First-principles data

- Rh (Fm-3m), tungsten impurity atom on the (111) facet, unreconstructed vicinal (332), close-packed B-type steps (triangular microfacet), terrace width 12.3 Å, one W per 8.0 Å of step length, W adatom at an hcp terrace site: LDA on rescaled PBEsol geometries W site moment, m(W) 0.0 μB